Simulation summary

[DFT-r2SCAN] Ru [P63/mmc], substitutional Cu on the Ru site at the maximum of the generalized stacking fault energy (GSFE) curve for 1/3[1-100] slip on the (0001) plane (remark: not checked against measurements; the reference site may not be converged): ΔE_seg (site adjacent to the fault plane, nearest position, negative = segregation favored) = -0.513 eV, change in fault energy per 1% of sites, estimated for a dilute random solid solution = -21.7 mJ/m²
[HISS + transition-state theory with a kT/h prefactor] a regular Si-Si bond near the interface of SiO2 on Si(001) (model 3), 1.6 Å into the Si from interface 1, total charge +1, reaction: Si-H-Si → Si-Si + H on a nearby anion (remark: one path at one site in one model; not checked against measurements): log10 of the zero-point-energy-corrected forward reaction frequency in Hz (s⁻¹) at 125 °C = -7.8, log10 of the zero-point-energy-corrected forward reaction frequency in Hz (s⁻¹) at 400 °C = 0.9